First-principles data

Compound; Case; Functional; Remark; Shortest bond from adsorbate C to surface Mo [Å]; C-O bond length within the adsorbate [Å]
adsorbed CO on Mo(321) with preadsorbed O at 18.9 atoms/nm²; 1.11 nm² cell; rev-vdW-DF2; "the surface itself rearranges; the layer rearranges into a higher form than its reference, and a lower one may exist; an adsorbed state may be short-lived; the layer has a lower arrangement that the search missed; may include a further rebuilding of the surface"; 2.10; 1.14